Task: estimate the harmonic transition-state theory on RPBE//rev-vdW-DF2 result for the reaction MoH2Cp2* → MoH2(cyclo[CCHCHCHCH])(Cp)* + H* on Mo(110) precovered with 6.8 O per nm² (1.75 nm² cell) (remark: may be too fast, as any rise to the separated fragments isn't counted).
Answer: log10(reaction probability per collision from the gas) at 300 °C, site blocking by the layer ignored -2.0

Task: estimate the harmonic transition-state theory on rev-vdW-DF2 result for CH3OH(ads) → CH2OH(ads) + H(ads) on Ir(111) with 1.9 nm⁻² of preadsorbed hexafluoroacetylacetonate (1.61 nm² cell, hfac: hexafluoroacetylacetonate) (remark: this method missed its lab check on clean surfaces' barriers; any barrier to entering the layer is left out).
Answer: log10(reaction probability per collision from the gas) at 300 °C, site blocking by the layer ignored -4.3

Q: What does harmonic transition-state theory on optB88-vdW//rev-vdW-DF2 give for the conversion of adsorbed CH3CH(CH3)OH to adsorbed CH3CH(CH3)O plus adsorbed hydrogen on Ru(0001) covered beforehand by 0.6 p-cymene per nm² (1.59 nm² cell, cymene: p-cymene) (remark: the same calculation in rev-vdW-DF2 missed its lab check on clean surfaces' barriers; any barrier to entering the layer is left out; may be too fast, as any rise to the separated fragments isn't counted)?
A: The log10(reaction probability per collision from the gas) at 300 °C, site blocking by the layer ignored is -0.4.

Q: What does harmonic transition-state theory on RPBE//rev-vdW-DF2 give for Zn(C2H5)2* → Zn(C2H5)* + C2H5* on Rh(111) precovered with 15.9 Zn atoms/nm² (1.01 nm² cell) (remark: may be too fast, as any rise to the separated fragments isn't counted)?
A: The log10 of the reactive uptake coefficient per gas-surface collision at T = 300 °C is -11.7.

Q: What does harmonic transition-state theory on r2SCAN+rVV10//rev-vdW-DF2 give for the reaction SiH3N(CH3)2* → N(CH3)2* + SiH3* on Si-terminated PtSi(011) (axes b < a < c) precovered with 3.8 N(CH3)2 per nm² (1.58 nm² cell) (remark: the same calculation in rev-vdW-DF2 missed its lab check on clean surfaces' barriers; any barrier to entering the layer is left out; may be too fast, as any rise to the separated fragments isn't counted)?
A: The log10(reaction probability per collision from the gas) at 300 °C, site blocking by the layer ignored is -4.4.

Task: estimate the harmonic transition-state theory on RPBE//rev-vdW-DF2 result for the reaction Al(CH3)2Cl* → Al(CH3)Cl* + CH3* on Al-terminated γ-TiAl(110) precovered with 17.5 F per nm² (1.37 nm² cell) (remark: the layer has a lower arrangement that the search missed; the barrier may be too high, as the path starts above the reactants' lowest state; the surface itself rearranges; the search may have missed a lower arrangement of the layer; may include a further rebuilding of the surface; any barrier to entering the layer is left out; DFT didn't follow the whole path; may be too fast, as any rise to the separated fragments isn't counted).
Answer: log10(reaction probability per collision from the gas) at 300 °C, site blocking by the layer ignored -9.5

Q: What does harmonic transition-state theory on r2SCAN+rVV10//rev-vdW-DF2 give for Si3H8* → SiH3SiH2* + SiH3* on Si-terminated Mo3Si(110) with 3.7 N(CH3)2 nm⁻² preadsorbed (1.35 nm² cell) (remark: the same calculation in rev-vdW-DF2 missed its lab check on clean surfaces' barriers; the layer rearranges into a higher form than its reference, and a lower one may exist; the search may have missed a lower arrangement of the layer)?
A: The log10(reaction probability per collision from the gas) at 300 °C, site blocking by the layer ignored is 0.0.

Task: estimate the harmonic transition-state theory on RPBE//rev-vdW-DF2 result for the reaction TaI5* → TaI4* + I* on Al-terminated Al3Ta(110) precovered with 5.0 C2H5 per nm² (1.4 nm² cell) (remark: the layer rearranges into a higher form than its reference, and a lower one may exist; any barrier to entering the layer is left out; may be too fast, as any rise to the separated fragments isn't counted).
Answer: log10(reaction probability per collision from the gas) at 300 °C, site blocking by the layer ignored -18.4

Task: estimate the harmonic transition-state theory on rev-vdW-DF2 result for Si2Cl6* splitting into 2 SiCl3* on Si-terminated NbSi2(10-12) precovered with 7.8 Cl per nm² (1.53 nm² cell) (remark: this method missed its lab check on clean surfaces' barriers; the surface itself rearranges; counts from the reactant's rearranged layer; the top may be too high, as its layer is in a higher form than the reactant's; only an estimate, as no saddle converged; may be too fast, as any rise to the separated fragments isn't counted).
Answer: log10(reaction probability per collision from the gas) at 300 °C, site blocking by the layer ignored -36.0

Task: estimate the harmonic transition-state theory on rev-vdW-DF2 result for the reaction NiCl2* → NiCl* + Cl* on Si-terminated NiSi2(111) precovered with 8.7 Cl per nm² (1.15 nm² cell) (remark: this method missed its lab check on clean surfaces' barriers; the saddle has no imaginary mode on a rigid slab; the surface itself rearranges; any barrier to entering the layer is left out).
Answer: log10(reaction probability per collision from the gas) at 300 °C, site blocking by the layer ignored -2.3

Q: What does harmonic transition-state theory on rev-vdW-DF2 give for the reaction Ni(Me-amd)2* → Ni(CH3NC(CH3)NCH2)(Me-amd)* + H* on Al/Ni-terminated NiAl(110) precovered with 2.4 Me-amd per nm² (1.64 nm² cell, Me-amd: N,N'-dimethylacetamidinate) (remark: this method missed its lab check on clean surfaces' barriers; any barrier to entering the layer is left out; may be too fast, as any rise to the separated fragments isn't counted)?
A: The log10(reaction probability per collision from the gas) at 300 °C, site blocking by the layer ignored is -5.7.

Q: What does harmonic transition-state theory on RPBE//rev-vdW-DF2 give for the reaction SiH3N(CH3)2* → N(CH3)2* + SiH3* on Si-terminated C54-TiSi2(111) precovered with 13.2 F per nm² (1.36 nm² cell) (remark: the layer has a lower arrangement that the search missed; the barrier may be too high, as the path starts above the reactants' lowest state; the surface itself rearranges; counts from the reactant's rearranged layer; the top may be too high, as its layer is in a higher form than the reactant's; the search may have missed a lower arrangement of the layer; may include a further rebuilding of the surface; the layer is metastable; any barrier to entering the layer is left out; may be too fast, as any rise to the separated fragments isn't counted)?
A: The log10(reaction probability per collision from the gas) at 300 °C, site blocking by the layer ignored is -22.2.

Task: estimate the harmonic transition-state theory on rev-vdW-DF2 result for the elementary step Si3H8* → SiH3SiHSiH3* + H* on the Ni/Si-terminated NiSi(111) surface precovered by 1.3 iPr-amd nm⁻² (1.54 nm² cell, iPr-amd: N,N'-diisopropylacetamidinate) (remark: this method missed its lab check on clean surfaces' barriers; a lower path, on which other bonds change too, may exist).
Answer: log10(reaction probability per collision from the gas) at 300 °C, site blocking by the layer ignored -4.5

Task: estimate the harmonic transition-state theory on RPBE//rev-vdW-DF2 result for the reaction ScCp2Cl* → ScCpCl* + (Cp)* on Al/Sc-terminated Al3Sc(111) precovered with 2.5 (Cp) per nm² (2.03 nm² cell) (remark: the path may rise further; a lower path may have been missed; only an estimate, as no saddle converged; may be too fast, as any rise to the separated fragments isn't counted; DFT didn't follow the whole path).
Answer: log10(reaction probability per collision from the gas) at 300 °C, site blocking by the layer ignored -21.4

Task: estimate the harmonic transition-state theory on rev-vdW-DF2 result for dissociation of adsorbed SiH3Cl into adsorbed SiH3 and adsorbed Cl on Ni-terminated δ-Ni2Si(100), axes ordered b < a < c, at a CH2CHCH2 precoverage of 2.9 nm⁻² (1.05 nm² cell) (remark: this method missed its lab check on clean surfaces' barriers; the barrier may be too high, as the path starts above the reactants' lowest state; the layer rearranges into a higher form than its reference, and a lower one may exist; the barrier may be too low, as DFT didn't follow the whole path).
Answer: log10(reaction probability per collision from the gas) at 300 °C, site blocking by the layer ignored -2.8

Q: What does harmonic transition-state theory on RPBE//rev-vdW-DF2 give for the reaction Al(CH3)2Cl* → Al(CH3)2* + Cl* on Al/Co-terminated CoAl(110) precovered with 6.6 Cl per nm² (0.91 nm² cell) (remark: the program warned about an electronic state; the layer rearranges into a higher form than its reference, and a lower one may exist; any barrier to entering the layer is left out; no saddle, and the path may rise further; may be too fast, as any rise to the separated fragments isn't counted)?
A: The log10(reaction probability per collision from the gas) at 300 °C, site blocking by the layer ignored is -21.4.

Q: What does harmonic transition-state theory on r2SCAN+rVV10//rev-vdW-DF2 give for the reaction Si2H6* → 2 SiH3* on Ru/Si-terminated CsCl-type RuSi(110) precovered with 7.2 Cl per nm² (0.97 nm² cell) (remark: the same calculation in rev-vdW-DF2 missed its lab check on clean surfaces' barriers; the surface itself rearranges; the layer rearranges into a higher form than its reference, and a lower one may exist; any barrier to entering the layer is left out)?
A: The log10(reaction probability per collision from the gas) at 300 °C, site blocking by the layer ignored is 0.0.

Q: What does harmonic transition-state theory on rev-vdW-DF2 give for the reaction Ru(CO)5* → Ru(CO)4* + CO* on Al-terminated RuAl(100) precovered with 14.9 Al per nm² (1.61 nm² cell) (remark: this method missed its lab check on clean surfaces' barriers; the surface itself rearranges; the layer is metastable; may be too fast, as any rise to the separated fragments isn't counted; further bonds break past the saddle)?
A: The log10 of the reactive uptake coefficient per gas-surface collision at T = 300 °C is 0.0.

Q: What does harmonic transition-state theory on rev-vdW-DF2 give for the reaction Co(tmeda)Cl2* → Co(tmeda)Cl* + Cl* on Co/Si-terminated CoSi(100) precovered with 3.8 I per nm² (1.56 nm² cell, tmeda: tetramethylethylenediamine) (remark: this method missed its lab check on clean surfaces' barriers; the search may have missed a lower arrangement of the layer; any barrier to entering the layer is left out; may be too fast, as any rise to the separated fragments isn't counted)?
A: The log10(reaction probability per collision from the gas) at 300 °C, site blocking by the layer ignored is 0.0.